First-principles data

We ran r2SCAN on Cu3Au-type Mn$_3$Sb and found that its bulk elastic modulus is 70 GPa.
We ran r2SCAN on the (2 1 1) YZrRu$_2$ surface [P4/mmm, tetragonal] and found that its WF is 3.4 eV.